Simulation summary

The (110) surface plane of Ti$_2$Pd$_2$GaBi (I$\bar{4}$2d) (film thickness 4.3 Å) was studied in TASK, where its electron affinity χ equals 3.8 eV.

Within hybrid DFT (HSE06), the (0001) surface of Cs2CeCl6 (P-3m1) (12.0 Å film) is found to have an electron affinity χ of 4.4 eV.

Within DFT (r2SCAN), the (100) surface plane of KNaMoO$_2$F$_4$ (P4/nmm) (film thickness 12.0 Å) (remark: doubtful: the cells may differ in a second way, such as a distortion that only some of them made, so their differences needn't come from the stated change) is found to have an electron affinity χ of 4.2 eV.

The (001) surface of Li2O (P42/mnm) (18.4 Å film) was studied in DFT-PBEsol, where its electron affinity χ equals 1.8 eV.

Within DFT-PBEsol, the (10$\bar{1}$0) surface plane of KIBr$_2$ (R$\bar{3}$m) (film thickness 9.1 Å) is found to have an electron affinity χ of 4.4 eV.

The (110) surface of Tl2ZrBr6 (C2/m) (11.9 Å film) was studied in DFT (LDA) (remark: doubtful: the cells may differ in a second way, such as a distortion that only some of them made, so their differences needn't come from the stated change), where its electron affinity χ equals 4.3 eV.

The (110) surface plane of MgCd$_2$Te$_3$ (Cmc2$_1$) (film thickness 13.5 Å) was studied in DFT (r2SCAN), where its electron affinity χ equals 3.6 eV.

Within r2SCAN+SOC, the (010) surface plane of Mg$_2$CdS$_3$ (Fdd2) (film thickness 18.1 Å) is found to have an electron affinity χ of 3.5 eV.

Within HSE06+D3, a two-dimensional structure of NaAlP$_2$Se$_6$ (C2) (3L) is found to have an electron affinity χ of 3.7 eV.

Within DFT (r2SCAN), the (100) surface plane of In$_5$P$_4$As (I$\bar{4}$) (film thickness 9.3 Å) is found to have an electron affinity χ of 3.5 eV.

Within hybrid DFT (HSE06), the (100) surface of CdZn4S5 (Imm2) (7.7 Å film) is found to have an electron affinity χ of 3.4 eV.

Within r2SCAN+rVV10, a two-dimensional structure of SiSTe (P2$_1$/c) (number of layers: 1) is found to have an electron affinity χ of 3.4 eV.

Within DFT-PBEsol, a two-dimensional structure of Hf$_3$Zr$_2$S$_2$Se$_8$ is found to have an electron affinity χ of 5.1 eV.

Within DFT-PBEsol, the (11-20) surface of RbGaSbH (P3m1) (8.7 Å film) is found to have an electron affinity χ of 2.8 eV.

The (100) surface plane of Pb$_5$S$_3$SeTe (Imm2) (film thickness 4.3 Å) was studied in hybrid DFT (HSE06), where its electron affinity χ equals 3.0 eV.

The (11$\bar{2}$0) surface plane of BiGaTeO$_6$ (P312) (film thickness 5.2 Å) was studied in DFT (r2SCAN), where its electron affinity χ equals 4.8 eV.

Within hybrid DFT (HSE06), the (100) surface of Na3VBr6 (C2) (13.4 Å film) (remark: doubtful: this k-mesh is coarse for a metal) is found to have an electron affinity χ of 5.0 eV.

Within hybrid DFT (HSE06), the trigonal Pt2AuTe3 (0001) surface (#164) (5.1 Å film) is found to have an electron affinity χ of 5.0 eV.

Within DFT-PBEsol, the (010) surface plane of calcium magnesium tungstate (P2$_1$/c) (film thickness 8.3 Å) is found to have an electron affinity χ of 3.5 eV.

The (001) surface plane of YBiO$_4$ (P2/c) (film thickness 10.9 Å) was studied in r2SCAN+D3(BJ), where its electron affinity χ equals 6.1 eV.

A (010)-oriented film of thallium fluoride (approx. thickness 9 Å, K instead of the outermost Tl) was studied in HSEsol, where its electron affinity χ equals 1.0 eV.

A two-dimensional structure of scandium bromide was studied in hybrid DFT (HSE06), where its electron affinity χ equals 3.7 eV.

Within DFT (r2SCAN), the (100) surface plane of BaAgSF (P4/nmm) (film thickness 8.4 Å) is found to have an electron affinity χ of 2.2 eV.

A two-dimensional structure of MgMoF$_6$ (C2/m) (number of layers: 1) was studied in rVV10, where its electron affinity χ equals 6.3 eV.

Within DFT (r2SCAN), a (100) film of Ca4GeS5 (about 9 Å thick (on the ordered crystal's own axes), with Pb for the outermost Ca) is found to have an electron affinity χ of 2.5 eV.

The (110) surface plane of Tl$_2$ReCl$_2$Br$_4$ (C2/m) (film thickness 11.5 Å) was studied in DFT-PBEsol (remark: not the ground state), where its electron affinity χ equals 5.0 eV.

Within DFT (LDA), the (100) surface plane of silver thioarsenate (I$\bar{4}$2m) (film thickness 5.6 Å) is found to have an electron affinity χ of 4.3 eV.

The (010) surface plane of Na$_2$CrF$_4$ (P2$_1$/c) (film thickness 18.7 Å) was studied in HSEsol, where its electron affinity χ equals 1.2 eV.

Within HSEsol, the (010) surface plane of Ag$_2$Cu$_2$TeO$_6$ (C2/m) (film thickness 4.4 Å) (remark: not the ground state; doubtful: this k-mesh is coarse for a metal) is found to have an electron affinity χ of 5.0 eV.

Within DFT-PBEsol, the (010) surface of Pb4SnSTe4 (Cm) (9.1 Å film) is found to have an electron affinity χ of 3.9 eV.

Within mBEEF, the (010) surface plane of NaAuI$_3$ (C2/m) (film thickness 8.1 Å) is found to have an electron affinity χ of 5.5 eV.

Within PBEsol+D3, the (010) surface plane of InGa$_2$P$_2$Sb (Cm) (film thickness 6.2 Å) is found to have an electron affinity χ of 4.8 eV.